| compound | symmetry | case | theory | remark | result | measured |
|---|---|---|---|---|---|---|
| AlHfN3Nb | P3m1 | - | DFT-r2SCAN | - | volume 10.4 Å³ per atom | - |
| Co4Ir2MoTa | Cmmm | - | DFT-PBEsol | - | lattice constant a 7.275 Å; lattice constant b 7.413 Å; lattice constant c 3.700 Å; density 14.93 g/cm³; mean distance to the nearest neighbour 2.574 Å; shortest distance from Co to its first shell of neighbours 2.558 Å | - |
| Ge2Ni3Si2Zr | Pm | under +5.4% shear between [010] and [100] | SevenNet-l3i5 (machine-learned potential) | - | energy relative to the unstrained cell 6.069 meV/atom; shear stress 2.441 GPa | - |
| Cu2GaAlO4 | P-3m1 | +0.8% biaxial strain in the (0001) plane | optB88-vdW | - | mean electron mass 0.53 electron masses | - |
| Cd2HgPbSe4 | Ama2 | - | DFT-r2SCAN | - | energy of formation -0.52 eV per atom | - |
| H2O3Sn2 | R-3 | - | rev-vdW-DF2 | - | mean electron mass 0.31 electron masses | - |
| SnTe | Pnma | under biaxial strain of +0.8% in the (100) plane | r²SCAN-L | - | theoretical smallest direct gap 0.826 eV | unstrained SnTe (NaCl type, Fm-3m): band gap 0.18 eV (300 K) |
| CS2 | P42/mnm | - | rVV10 | - | volume 25.5 Å³ per atom | - |
| AlInIr2Mg2Ti2 | P-4m2 | under biaxial strain of -1% in the (001) plane | HSEsol | - | theoretical band gap 1.17 eV | - |
| CaF6InV | P312 | - | DFT-PBEsol | - | volume 17.3 Å³ per atom | - |
| C13H10N4Se5 | C2 | - | r²SCAN+D3(BJ)-ATM | doubtful | mean electron mass 2.79 electron masses | - |
| chalcopyrite BeCN2 | - | - | DFT-r2SCAN | - | shear modulus (Hill average) 306.6 GPa; Young's modulus (Hill average) 702.5 GPa; elastic constant C11 659.0 GPa; elastic constant C12 104.6 GPa; elastic constant C13 213.1 GPa | - |
| CuIr6Ti5 | Immm | same cell size and shape as Ti5Co6Cu | DFT-r2SCAN | - | density of states within about 0.4 eV of the Fermi level 0.605 states/eV per atom | - |
| Li2SiZn | F-43m | - | vdW-DF-cx | doubtful: the gap is so narrow that the bands may be crossed or inverted | theoretical smallest direct gap 1.334 eV | - |
| Mo3Se6Te2Ti | Imm2 | - | r²SCAN+D3(BJ) | - | lattice constant a 3.391 Å; lattice constant b 26.34 Å; lattice constant c 5.918 Å; density 6.691 g/cm³; mean distance to the nearest neighbour 2.562 Å; shortest distance from Ti to its first shell of neighbours 2.537 Å | - |
| LaNi2O4 | I41/a | - | DFT-HSE06 | - | energy of formation -1.98 eV per atom | - |